First-principles data

With ωB97X-D3(BJ), we obtain for the ligand-exchange channel of the gas-phase TaF₅ + SiH₃N(CH₃)₂ reaction leading to Ta(N(CH₃)₂)F₄ + SiH₃F an entropy of reaction at 298 K and 1 bar of -1.0 J/(mol K) and a zero-point energy difference (products minus reactants) of -0.1 kJ mol⁻¹. With harmonic transition-state theory on RPBE//rev-vdW-DF2, we obtain for the reaction Ti(N(CH3)2)* + H* → Ti* + HN(CH3)2* on Si-terminated C49-TiSi2(021) (axes a < c < b) a common logarithm of the rate constant of the forward reaction in s⁻¹ per site, at 200 °C and unit coverages of -12.1, a common logarithm of the rate constant of the forward reaction in s⁻¹ per site, at 300 °C and unit coverages of -7.9, a common logarithm of the rate constant of the forward reaction in s⁻¹ per site, at 400 °C and unit coverages of -5.0 and a log₁₀(k_−1/s⁻¹), reverse step, per site with θ = 1 for each reacting adsorbate, T = 300 °C of 1.5. Calculations on an O atom (neighbours Ga at 1.82 Å (which has 4 O), Zn at 1.90 Å (5 O), Zn at 2.03 Å (4 O), Zn at 2.22 Å (5 O)) in non-crystalline In–Ga–Zn oxide with [In]:[Ga]:[Zn] = 1:1:2 (defect-free, quenched sample 4, 1 eV broadening, energy scale calibrated to ZnO's measured peak) with r2SCAN with a full core hole (remark: not checked against measurements; a learned potential made the glass) yield an oxygen K-edge photoabsorption cross section at peak 1 of 3 of 0.96 Mb, an O K-edge absorption cross section at the 2nd of 3 peaks of 0.95 Mb and an O K-edge XAS peak height (absolute cross section, 3rd of 3 peaks) of 0.42 Mb. Calculations on diamond-structure Ge (Fd-3m) in which Sb replaces 1.56% of the atoms (N_Sb = 6.8×10²⁰ cm⁻³) (periodic array of neutral dopants, at the undoped r2SCAN lattice, no spin-orbit coupling, conduction band edge taken at L) with LAK on r2SCAN geometries (remark: the same calculation in HSE06 missed its lab check; the sampled k-points may miss some valleys) yield an absorption-edge upshift ΔE (undoped host + jellium, same electron concentration n) of 0.363 eV, a m*_opt (undoped host + jellium, same electron concentration) of 0.180 m0 and an unscreened Drude plasma energy with the dopants replaced by jellium at the same free-electron density of 2.29 eV. Calculations on the reaction Ru(dmbd)(CO)2* + H2 → RuH(CO)2(dmbd·H)* on amorphous Al2O3 with 7.2 OH per nm², carrying the product of Ru(dmbd)(CO)3 → Ru(dmbd)(CO)2* + CO (1.11 nm² cell, gas at 10 Pa) with transition-state theory on rev-vdW-DF2//r2SCAN+rVV10 (remark: not checked against measurements; a higher saddle may lie on the way; an unconfirmed saddle; from a constrained structure, not a true saddle; one patch of a glass that a learned potential made; the slab has a lower form) yield a log10 of the rate constant from the adsorbed state in s⁻¹ at 250 °C of 0.4. Calculations on aqueous [MoCl(OH)(H2O)4]⁺ (octahedral, quartet) with ωB97M-V/SMD//B3LYP-D4 with no outer waters yield a partial charge on Mo from IAO population analysis of 1.41 e, a chlorine ligand partial charge from intrinsic atomic orbital analysis of -0.60 e, a net IAO charge on coordinated hydroxide of -0.56 e, a mean IAO fragment charge per aquo ligand of 0.19 e, a most positive H atomic charge (IAO) of 0.444 e and a Mo spin population of 2.81. Calculations on an O atom (bonded to C and Al; accepting an H bond from O; one of 2 alike) of intact adsorbed Al(OMe)3 on α-cristobalite SiO₂(101) surface with 4.9 single silanol groups per nm² (coverage 0.61 per nm²) with PBEsol ΔSCF on r2SCAN+rVV10 geometries (remark: its lab check passed, but had no case like this) yield an O 1s core-level binding energy (CLBE, from the surface's pre-adsorption vacuum level, aligned to one measured peak) of 537.15 eV and a ΔEB(O 1s) relative to the substrate line of -0.79 eV. Calculations on SiHCH₃* → SiCH₃* + H* on Co/Si-terminated CoSi₂(110) with harmonic transition-state theory on RPBE//rev-vdW-DF2 yield a decadic logarithm of the forward rate coefficient in s⁻¹ at 200 °C of 12.5, a decadic logarithm of the forward rate coefficient in s⁻¹ at 300 °C of 12.7, a decadic logarithm of the forward rate coefficient in s⁻¹ at 400 °C of 12.8 and a log₁₀(k_−1/s⁻¹), reverse step, per site with θ = 1 for each reacting adsorbate, T = 300 °C of 9.1. Calculations on rupture of the Si–O bond of Si(OSiH₃)₃-OH (a molecular model of SiO₂) on attack by acetic acid in water (3 further explicit waters, etchant at 1 mol/L, associative path) with LC-ωPBE-D3(BJ)/SMD//B3LYP-D4 (remark: this method missed its lab check; the change with temperature is unreliable) yield a decadic logarithm of the Eyring–Polanyi rate per bond in s⁻¹ at 80 °C with etchant at 1 mol dm⁻³ of 1.2. With r2SCAN+rVV10, we obtain for AlEt3 adsorbed on AlN(0001), with NH2 on three in four of the top Al atoms and NH3 on the rest (coverage 1.00 per nm², intact) (remark: the slab has an unscreened polarization field) a surface deformation energy of 0.45 eV, an E(adsorbate in adsorbed geometry) − E(relaxed free adsorbate) of 0.67 eV, an interaction term of the adsorption energy, with adsorbate and surface in their deformed geometries of -2.36 eV and a nonlocal dispersion contribution to the adsorption energy of -0.55 eV. With HSE06 + Boltzmann transport with a constant mean free path, we obtain for ZrRuSi (space group P6̄2m) (r2SCAN structure) (remark: the same calculation in r2SCAN missed its lab check; so anisotropic that a polycrystal's value can lie far from the mean) an initial slope dρ_H/dB of the ordinary Hall resistivity for B ∥ a at 295 K (negative if electron-like) of -4.16 ×10⁻¹⁰ m³/C, a low-field ordinary RH (295 K, H ∥ c) of -3.63 ×10⁻¹⁰ m³/C and a directional mean of the ordinary Hall coefficient for ωcτ ≪ 1 at 295 K (RH < 0 for electrons) of -3.98 ×10⁻¹⁰ m³/C. With HSE06 on r2SCAN geometries, we obtain for 4H-SiC (P63mc) with As on 6.25% of the Si sites (3.0×10²¹ cm⁻³) (periodic array of neutral dopants, site beside 4 C (quasi-cubic), at the undoped r2SCAN lattice, site symmetry 3m, no spin-orbit coupling) (remark: not checked against measurements; another form is close in energy, and other methods may prefer it) a doping-induced valence band edge shift (aligned at the host cores) of -0.086 eV, an unfolded weight at the valence band edge Ev of 96 %, an As contribution to the valence band maximum of 0.8 %, a ΔE_CBM (doped minus undoped, host cores aligned) of -0.204 eV, an unfolded spectral weight of the conduction band minimum of 99 % and a fraction of the conduction band edge state on arsenic of 8.7 %. Calculations on one Sb atom on unsupported 1T-PtSe₂ monolayer with one missing Pt atom (where it lands from above, in a periodic sheet of 47 atoms) with HSE06+rVV10 on r2SCAN+rVV10 geometries yield an E_HOMO − E_vac (atom side) of -5.13 eV and an absolute LUMO level on the vacuum scale, atom side of -4.64 eV. With ωB97M-V without VV10//ωB97X-D3(BJ), we obtain for gaseous RhFCl (name: chlorofluororhodium) (remark: not checked against measurements) an electronic contribution to the mean static polarizability of 7.00 Å3. Calculations on one triplet O2 molecule in amorphous organosilicate dielectric (SiCOH) averaging 0.33 methyl groups per silicon atom (simulated as Si₃₀C₁₀O₅₅H₃₀) (at one cell's lowest site, centred 2.75 Å from the nearest atom of the undisturbed glass, closest contact O to H 2.55 Å) with PBE0-D3(BJ) on r2SCAN+rVV10 geometries (remark: not checked against measurements; the glass is a bond-switching model; the search can miss sites where the gas takes an electron or reacts) yield an insertion energy (from the gas phase, negative when bound) of -0.18 eV. With RPBE//r2SCAN+rVV10, we obtain for the etch step (*Si)GeHF2 + H2O(g) → *SiH + GeHF2(OH)(g) (H2O breaking the last Ge-Si back bond) on Si(111) whose top-layer Si atoms each carry one H (1.15 nm² cell) (remark: not checked against measurements) a ΔE_ads before reaction (negative if bound) of 0.13 eV, an overall reaction energy, separated reactants to separated products of -0.04 eV, an energy of reaction from the isolated reactants to the adsorbed products, without desorption of 0.11 eV and a desorption energy (E_des) of the gas-phase product of -0.15 eV. With harmonic transition-state theory on r2SCAN+rVV10//rev-vdW-DF2, we obtain for the surface reaction H₂(ads) + O(ads) → OH(ads) + H(ads) on Ru(0001) bearing 7.9 preadsorbed O per nm² (1.02 nm² cell) (remark: the same calculation in rev-vdW-DF2 missed its lab check on clean surfaces' barriers) a common logarithm of the rate constant of the forward reaction in s⁻¹ per site, at 200 °C and unit coverages of 5.3, a common logarithm of the rate constant of the forward reaction in s⁻¹ per site, at 300 °C and unit coverages of 6.6, a common logarithm of the rate constant of the forward reaction in s⁻¹ per site, at 400 °C and unit coverages of 7.5 and a log₁₀(k_−1/s⁻¹), reverse step, per site with θ = 1 for each reacting adsorbate, T = 300 °C of 4.7. With harmonic transition-state theory on optB88-vdW//rev-vdW-DF2, we obtain for Al(N(CH₃)₂)F* → Al(N(CH₃)₂)* + F* on the Al/Co-terminated CoAl(110) surface (remark: the same calculation in rev-vdW-DF2 missed its lab check on barriers) a decadic logarithm of the forward rate coefficient in s⁻¹ at 200 °C of 3.2, a decadic logarithm of the forward rate coefficient in s⁻¹ at 300 °C of 5.1, a decadic logarithm of the forward rate coefficient in s⁻¹ at 400 °C of 6.3 and a log₁₀(k_−1/s⁻¹), reverse step, per site with θ = 1 for each reacting adsorbate, T = 300 °C of 11.8. With r²SCAN, we obtain for boron at a Σ5 (001) twist boundary in body-centered cubic molybdenum (1.01 solute atoms per nm²) (remark: this method missed its lab check) an E_seg at the most stable site (reference: most stable site in bulk Mo, negative = bound) of -3.45 eV. With HSE06 + transition-state theory with r2SCAN prefactors, we obtain for V_O in a-In-Ga-O (In:Ga = 2:1) (180-atom sample no. 8) (remark: a learned potential made the glass; not checked against measurements; the highest saddle's energy is only estimated) a log10 diffusion coefficient (cm²/s) of the defect with charge +2 at T = 100 °C of -17.5, a log10 diffusion coefficient (cm²/s) of the defect with charge +2 at T = 200 °C of -14.1, a log10 diffusion coefficient (cm²/s) of the defect with charge +2 at T = 300 °C of -11.9 and a log10 diffusion coefficient (cm²/s) of the defect with charge +2 at T = 400 °C of -10.4. With ωB97M-V/SMD//B3LYP-D4 with no outer waters, we obtain for the aqueous [Ga(C₂H₄NO₂)₂(H₂O)₂]⁺ ion (octahedral, singlet, ligand bound by 2 amine N and 2 carboxyl O; ligand, in any protonation state: glycinate) a partial charge on Ga from IAO population analysis of 1.29 e, a mean intrinsic atomic orbital charge per glycinate ligand of -0.37 e, a mean IAO fragment charge per aquo ligand of 0.22 e and a most positive H atomic charge (IAO) of 0.447 e. Calculations on the gas-phase formation of SiCl₄ and BHCl₂ from SiHCl₃ and BCl₃ via ligand exchange with transition-state theory with Eckart tunneling on CCSD(T)//ωB97X-D3(BJ) (remark: not checked against measurements) yield a log₁₀[k∞(100 °C)/(cm³ molec⁻¹ s⁻¹)] of -32.2, a log₁₀[k∞(200 °C)/(cm³ molec⁻¹ s⁻¹)] of -28.5, a log₁₀[k∞(300 °C)/(cm³ molec⁻¹ s⁻¹)] of -26.0 and a log₁₀[k∞(400 °C)/(cm³ molec⁻¹ s⁻¹)] of -24.3. Calculations on the reaction GeH4(g) + Cl* → H* + GeH3Cl(g) (exchange with a surface group; the two bonds swap partners) at a surface Ge atom on Cl-covered Ge(110) (1.36 nm² cell) with rev-vdW-DF2//r2SCAN+rVV10 (remark: not checked against measurements; includes a rearrangement after desorption; includes the strain of a crowded layer) yield an Ea,overall incl. desorption (largest energy increase from any state to a later one) of 1.75 eV. With r²SCAN, we obtain for an additional scandium atom in the amorphous SiO₂ matrix (charge 0, mean over cells' lowest sites) (remark: a learned potential made the glass) a net atomic charge of Sc from Bader analysis of 1.97 e and a net spin moment of 1 μB. Calculations on the decomposition of gaseous CHF₂Cl⁻ (loosely associated fragments) into neutral CHFCl and the F⁻ anion with ωB97M-V//ωB97X-D3(BJ) (remark: not checked against measurements) yield a dissociation energy at 0 K of 2.18 eV. Calculations on the reaction CH* + O* → OH* + C* on Rh(111) with rev-vdW-DF2 (remark: this method missed its lab check) yield a transition-state energy relative to the separately adsorbed reactants of 1.85 eV. With r²SCAN, we obtain for the Al_Ir defect in Al₃Ir (space group P6₃/mmc) (remark: the lattice has imaginary phonons in one or more functionals) a ΔV_rel, 192-site supercell of 5.2 Å3 and a shortest defect–Al distance of 2.49 Å. Calculations on interstitial O near the Si(001)/Si₄O₅N₂ interface (5.0 Å into the amorphous Si4O5N2 from interface 2, bonded to 1 N + 1 Si at charge 0, bonded to 2 Si at charge -2) with r²SCAN (remark: one site in one model; a metastable level in HSE06; not converged with the cell's size; its depth differs with its charge; the same calculation in HSE06 missed its lab check) yield an ε(0/-1) − E_VBM, Si of 0.15 eV and an ε(-1/-2) − E_VBM, Si of 0.20 eV. Calculations on perovskite BaTiO₃ with 3 Ti replaced by Sn in a supercell of 8 formula units (one quasi-random cell, stress-free, space group Cm, pseudocubic axes a ≤ b ≤ c, single domain at 0 K and fixed strain) with GGA-PBEsol (remark: the same calculation in r2SCAN+rVV10 missed its lab check; the cell is polar, so this may be a frozen ferroelectric's response) yield a smallest principal component of the static permittivity tensor of 27.7, a middle eigenvalue of the static dielectric tensor of 33.6 and a static dielectric constant κ along the highest-permittivity principal axis of 36.0. Calculations on the (Hᵢ + V_Ga) complex in wurtzite GaN (space group P6₃mc) (charge -1, C1 but nearly Cs symmetry, local vibrational mode: the 3rd highest of 4, a bend or wag of H across its bond to N) with r²SCAN yield a vibrational frequency in the harmonic approximation of 993 1/cm and a ν̃_harm (¹⁴N → ¹⁵N at an N 1.03 Å from the defect H) of 990 1/cm. Calculations on the etch reaction ZnO(s) + 2 HCl(g) + 2 N2H4(g) → ZnCl2(N2H4)2(g) + H2O(g) of bulk ZnO (space group P63mc) with rev-vdW-DF2//r2SCAN+rVV10 (remark: only r2SCAN+rVV10 has a lab check's verdict; the last uptake includes an O atom's return to its site) yield an overall reaction energy per atom removed of -1.97 eV. With r2SCAN on PBEsol geometries, we obtain for amorphous Al3V (melt-quenched) (remark: a learned potential made the glass) a total DOS per atom at the Fermi energy of 0.52 states/(eV atom) and an energy above the I4/mmm crystal of 0.277 eV/atom.